Simulation summary

antipolar Pbca phase of Hf0.5Zr0.5O2 with Ba substituted on 3.12% of the cation sites and 1.56% of the O sites vacant for charge compensation, on a (111) polar-phase template at -3% epitaxial strain, in its own energetically favored orientation, one Zr16Hf15BaO63 quasirandom configuration | DFT-LDA (remark: not checked against measurements) | calculated band gap (counting any defect levels): 3.9 eV
Ca-Hf co-doped h-BN-like GaN (16.7% Ca, 16.7% Hf of cation sites), constrained to be planar, in-plane cell vectors of the wurtzite phase's (0001) plane scaled by 0% biaxial strain, one special quasi-random Ga32Ca8Hf8N48 cell | GGA-PBEsol (remark: the same calculation in HSE06 missed its lab check) | calculated band gap (counting any defect levels): 1.5 eV
Tb-doped polar orthorhombic ZrO2 (Pca2₁) with Tb on 12.5% of cation sites and charge-compensating vacancies on 3.12% of O sites, σ = 0, single SQS configuration, Zr28Tb4O62 | HSE (remark: not checked against measurements; a more distorted form of the stress-free polar phase is lower; 4f levels left out) | calculated band gap (counting any defect levels): 5.1 eV
Mg-doped polar orthorhombic HfO2 (Pca2₁) with Mg on 6.25% of cation sites and charge-compensating vacancies on 3.12% of O sites, (001)-oriented film at -2% epitaxial strain, biaxial, one Hf30Mg2O62 special quasirandom structure, uniform switching in which polar layers become spacers and vice versa | HSE06 on r²SCAN+rVV10 geometries | calculated band gap (at the transition state): 5.6 eV